Simulation summary

Formula  Space group  System  Method  Remark  Result
dissociative electron ionisation of an isolated ZrClBr3 molecule into ZrBr3⁺, atomic chlorine and 2 outgoing electrons  -  -  B2GP-PLYP-D3(BJ)//ωB97X-D3(BJ)  not checked against measurements  reaction threshold energy from thermochemistry at 0 K 12.53 eV
hcp Ru  -  vacancy-mediated ruthenium self-diffusion, path: a nearest-neighbour hop in the basal plane  r2SCAN meta-GGA  the same calculation in PBEsol missed its lab check  lowest principal value of the migration dipole tensor, P_saddle − ⟨P_ground⟩ with the ground state averaged over its orientations (positive when it dilates the lattice) 1.5 eV; middle principal value of the elastic dipole difference between the transition state and the orientational average of the ground state, positive for expansion 6.9 eV; largest eigenvalue of ΔPij = Pij(saddle) − ⟨Pij(ground state)⟩ averaged over orientations (positive for lattice expansion) 10.3 eV
amorphous InGaZnO_x (In/Ga/Zn molar ratio 2/2/1)  -  O atom (bonded to 3 In; 3.53 Å from the defect) at interstitial H (charge +1; as a hydroxyl; nearest metals Ga at 2.4 Å, Zn at 2.6 Å, In at 2.7 Å, Ga at 2.8 Å and In at 2.9 Å)  r2SCAN meta-GGA  such values missed their lab check; a learned potential made the glass  ¹⁷O QCC (C_Q) 4.43 MHz; EFG asymmetry parameter η 0.11
diamond cubic Si  Fd-3m  C on Si's site next to Sb on Si's site, charge 0, spin 1/2, about C3v symmetry, nucleus: Sb with 3 Si at 2.57 to 2.58 Å and 1 C at 2.58 Å, part of the defect, 2.58 Å from the atom with the most spin  r²SCAN on HSE06 geometries  -  CQ(¹²¹Sb) -106 MHz; integrated spin magnetization in the atom's Voronoi volume 0.130 electrons
amorphous SiO2 with 4.1 OH per nm²  -  surface O atom (bonded to H and Si, and to Si of the adsorbate; donating an H bond to O; 0.1 Å below the adsorbate-free surface's top heavy atom) beside intact adsorbed SiCl2, coverage 0.69 per nm²  r²SCAN on r²SCAN+rVV10 geometries  one small patch, and a learned potential made the glass; the surface is metastable, as it has a lower form; at best metastable, as a reacted form is lower  initial-state Bader charge of O (no core hole) -1.58 e; QTAIM charge of O in the presence of the core hole, including the hole's charge -0.93 e
the gas-phase reaction B(OiPr)3 → B(OiPr)2 + OiPr  -  -  PBE0-D3(BJ)  not checked against measurements  reaction enthalpy for bond cleavage at 298 K 542.4 kJ/mol; ΔrS(298 K, 1 bar) 213 J/(mol K)
bare Cu(111)  -  full inhibitor layer of acetylacetone (enol) (bound by Hacac → C5H7O2* + ½ H2), 1.48 nm² cell, 2.7 molecules per nm²  RPBE//r²SCAN+rVV10  r2SCAN+rVV10 missed its lab check on layers' densities and losses  average reaction energy per molecule 1.22 eV; re-adsorption reaction energy of the least strongly bound molecule 1.49 eV
H-covered In0.5Ga0.5P(001)-2×2  -  band of the P-H stretch of PH bonded to Ga, In and P (one mode per cell) at the reacting site before the step PH3(g) + H* → PH2* + H2(g) (at a surface P atom; with one H on each dimer), 1.3 nm² cell  GGA-PBEsol  -  wave number (harmonic) 2325 1/cm
t-phase Hf0.5Zr0.5O2 (space group P42/nmc) with 6.25 cation% Si  -  clamped to the polar phase's (001) plane at 0% biaxial strain, in its own lowest orientation, one quasi-random Hf15Zr15Si2O64 cell  DFT-LDA  the same calculation in r2SCAN+rVV10 missed its lab check; the tetragonal cell is distorted, and is tetragonal only on average; linear only in small fields  mean static dielectric constant at fixed strain 32.3; clamped out-of-plane static dielectric constant with the c axis lying in the film plane 36.0; lowest principal static dielectric constant at constant strain 19.5; intermediate principal value of the clamped static dielectric tensor 30.6; highest principal component of the static clamped-strain permittivity 46.8
hydrogen interstitial near the heterointerface of an amorphous ZrO2 film on amorphous Al2O3  -  5.8 Å into the amorphous ZrO2 from interface 2, bonded to 1 O at charge +1, bonded to 2 Zr at charge -1  HISS  one site in one model; shallow levels aren't counted  equilibrium charge state for EF = E_VBM of a-ZrO2 1 e; thermodynamically stable charge state for EF at the a-ZrO2 CBM -1 e
gas-phase dissociative electron attachment e⁻ + Zr(OiPr) → Zr⁻ + OiPr  -  -  B2GP-PLYP-D3(BJ)//ωB97X-D3(BJ)  not checked against measurements; spin-contaminated; an atom's spin-orbit lowering may be too small  reaction threshold energy from thermochemistry at 0 K 4.76 eV
gaseous Mg(O2CH)2  -  name: bis(formato)magnesium  PBE0-D3(BJ)//ωB97X-D3(BJ)  not checked against measurements; the ion is at best metastable  adiabatic electron affinity Eea 0.18 eV; VDE of the anion 1.10 eV
sinoite (Si2N2O)  -  nitrogen on the oxygen site, charge +1, spin 1, about Cs symmetry, nucleus: N with 2 Si at 1.77 Å, part of the defect and with the most spin  HSE06 hybrid DFT  HSE06, which gave the structure, may spread the hole too far  isotropic hyperfine parameter A_iso of ¹⁴N 22.1 MHz; dipolar hyperfine coupling T of ¹⁴N (A∥ = A_iso + 2T) -19.4 MHz; ¹⁴N nuclear quadrupole coupling constant -3.91 MHz; EFG asymmetry parameter η 0.12; integrated spin magnetization in the atom's Voronoi volume 1.540 electrons; PAW-sphere s spin population of the atom 0.035 electrons
aniline adsorbed on Ge(100)-(2×1), with one OH and one H on each dimer, and every OH on the same side of the row  -  coverage 0.78 per nm², intact  r²SCAN+rVV10  -  O-H(surf)···N hydrogen bond length (shortest, H···N) 1.79 Å; largest change in d(C–N) from the free to the adsorbed molecule 0.018 Å; largest change in d(N–H) from the free to the adsorbed molecule 0.012 Å
gaseous Fe(C2H4)(CO)3  -  name: tricarbonyl(ethylene)iron  ωB97M-V//ωB97X-D3(BJ)  -  Fe(3d) character of the attached electron's orbital at the anion's equilibrium geometry 65 %; C(2p) character of the attached electron's orbital at the anion's equilibrium geometry 13 %; C(2s) character of the attached electron's orbital at the anion's equilibrium geometry 9 %; O(2p) character of the attached electron's orbital at the anion's equilibrium geometry 6 %; proportion of the additional electron's orbital in the relaxed negative ion not described by the free atoms' occupied shells 5 %; root-mean-square radius of the excess electron's orbital at the optimized anion geometry 1.4 Å
Co(0001)-(1×1)-H with H in fcc sites  -  butanethiol adsorbed, 0.84 nm² cell  rev-vdW-DF2//r²SCAN+rVV10  not checked against measurements  adsorption energy of the intact molecule, negative when bound -0.53 eV
formation of C2H5* and an adsorbed hydrogen atom from C2H6* on silicon-terminated C49-type TiSi2(021) (Miller indices for a < c < b)  -  -  harmonic transition-state theory on rev-vdW-DF2  this method missed its lab check on barriers  log10 kf(200 °C) in s⁻¹ -3.0; log10 kf(300 °C) in s⁻¹ -0.5; log10 kf(400 °C) in s⁻¹ 1.2; log10 of the backward rate constant in site⁻¹ s⁻¹ at 300 °C and unit coverages -3.6; log10 of the reactive sticking probability at 300 °C -12.6
Ba  Fm-3m  r2SCAN structure  r2SCAN meta-GGA  the lattice has imaginary phonons at 295 K in one or more functionals  ρ₀λ product (constant mean free path approximation) 38.0 ×10⁻¹⁶ Ω m²
clean Rh(111)  -  C atom (bonded to 2 O and C) of intact adsorbed acetic acid, coverage 1.01 per nm²  RPBE ΔSCF on r²SCAN+rVV10 geometries  -  C 1s core-level binding energy relative to EF (calibrated against one experimental peak) 287.45 eV
a-InGaZnO4 at a low density of 5.24 g/cm³  -  O atom (bonded to 2 Ga and 1 Zn; 3.53 Å from the defect) at interstitial H (charge -1; as a hydroxyl; nearest metals Ga at 2.4 Å, Zn at 2.5 Å, Zn at 2.5 Å, In at 2.6 Å and In at 3.1 Å)  HSE06 on r²SCAN geometries  such values missed their lab check; a learned potential made the glass; metals trap two of the electrons, and in HSE06 such forms are almost never as stable as charge +1; includes a lasting rearrangement of the glass  ¹⁷O QCC (C_Q) 4.63 MHz
amorphous hydrogenated silicon nitride (SiN:H) with 20 atomic percent hydrogen (simulation cell Si44N62H26)  -  reaction Si-H + H2O → Si-OH + H2 of one molecule with one Si-H bond, at one 1.48 Å bond picked for a low product, with the attacked Si bonded to 1 H and 3 N, and the leaving H to 1 Si, with the molecule beside it, before it reacts  r²SCAN+rVV10  the glass is a bond-switching model  partial charge of the attacked silicon from Bader analysis 3.00 e; Bader charge of the leaving hydrogen -0.67 e; Bader charge on the O atom of the molecule -1.25 e; Bader charge q(H) of the transferred atom 0.62 e
breaking of the silicon-hydrogen bond in Si(GeH3)F2-H (a molecular model of SiGe) by the F⁻ ion in water  -  3 further explicit waters, etchant at 1 mol/L, associative path  PBE0-D3(BJ)/SMD//B3LYP-D4  this method missed its lab check  free energy of the pre-reaction complex with respect to the isolated reactants at 25 °C 46.6 kJ/mol; G(first intermediate, adduct) − G(separated reactants) at 25 °C -7.1 kJ/mol; Gibbs energy of the second transition state relative to the separated reactants (Si-O forms and Si-F breaks, 25 °C) 56.9 kJ/mol; ΔG(IM2) relative to isolated reactants (adduct, T = 25 °C) 23.8 kJ/mol; ΔG(TS3, Si–F formation) vs. separated reactants at 25 °C 67.4 kJ/mol; free energy of adduct intermediate IM3 with respect to the isolated reactants at 25 °C 22.8 kJ/mol
bare m-HfO2(-111) surface  -  one impact of a neutral 50 eV Ar atom, incident along the normal, aimed at a point 0.1 Å from the highest atom, which is O, on a line that passes 0.10 Å from O at the top and 1.82 Å from Hf 0.9 Å below the top, slab at 0 K, at the moment of the greatest force on the projectile  r²SCAN molecular dynamics  one trajectory, not a mean  net force on the projectile 34.6 eV/Å; separation between the projectile and its nearest O neighbour 1.35 Å; height of the topmost host atom minus that of the projectile -0.65 Å; kinetic energy carried by the projectile 14.00 eV
acac(ads) + NH3(ads) → Hacac(ads) + NH2(ads) on Mo(321)  -  Hacac: acetylacetone (enol), acac: acetylacetonate  harmonic transition-state theory on r²SCAN+rVV10//rev-vdW-DF2  the same calculation in rev-vdW-DF2 missed its lab check on barriers  log10 of the forward rate coefficient in s⁻¹ per surface site at 200 °C, for unit coverages of the reactants 3.6; log10 of the forward rate coefficient in s⁻¹ per surface site at 300 °C, for unit coverages of the reactants 5.0; log10 of the forward rate coefficient in s⁻¹ per surface site at 400 °C, for unit coverages of the reactants 6.0; log10 of the backward rate constant in site⁻¹ s⁻¹ at 300 °C and unit coverages 4.7